Simulation summary

Q: What does r2SCAN molecular dynamics give for one impact of a neutral 5 eV F atom on SiO2 (amorphous, 1.4 free OH/nm²) (incident along the normal, on a line that passes 0.34 Å from O 0.6 Å below the top and 1.46 Å from Si 1.2 Å below the top, slab at 0 K, at the moment of the greatest force on the projectile) (remark: the total energy wasn't well conserved; one trajectory, not a mean; a learned potential made the glass)?
A: The kinetic energy of the projectile is 1.27 eV.